First-principles data

## YAgSe2 [Pnma], As on Se's site
r2SCAN+rVV10 results
acceptor-related photoluminescence bandwidth (room temperature): 0.31 eV
defect Huang-Rhys factor S: 14.3

## Sr2ZnN2 [I4/mmm], carbon substituting for nitrogen (CN)
r2SCAN+rVV10 results
acceptor-related photoluminescence bandwidth (room temperature): 0.36 eV
defect Huang-Rhys factor S: 7.1

## NaYS2 [R-3m], phosphorus substituting for sulfur (PS)
r2SCAN+rVV10 results
acceptor-related photoluminescence bandwidth (room temperature): 0.39 eV
defect Huang-Rhys factor S: 16.8

## RhVO4 [Cmcm], silicon substituting for vanadium (Si_V)
DFT (r2SCAN) results
acceptor-related photoluminescence bandwidth (room temperature): 0.30 eV
defect Huang-Rhys factor S: 1.8